Computed values

C7H6N2O5 (space group No. 9) by r²SCAN+rVV10 shifted to the HSE06 gap → n(589 nm) at 8° from the a axis 1.62, n (λ = 589 nm, E nearly ⊥ ab) 2.00, refractive index at 589 nm for light polarized along b 2.01
Co1 O8 S2 Sr1 (space group No. 148) by r²SCAN+U shifted to the HSE06 gap → refractive index for 589 nm light polarised normal to the c axis 1.72, refractive index n in the crystallographic c direction at λ = 589 nm 1.70
Cl5 Cs1 Pd2 (space group No. 62) by r²SCAN+rVV10 shifted to the HSE06 gap → a-axis refractive index at 589 nm 2.17, refractive index at 589 nm for light polarized along b 2.15, refractive index n in the crystallographic c direction at λ = 589 nm 2.04
Cl2 Cu1 K1 (space group No. 166) by r²SCAN+rVV10 shifted to the HSE06 gap → refractive index for 589 nm light polarised normal to the c axis 1.52, refractive index n in the crystallographic c direction at λ = 589 nm 1.61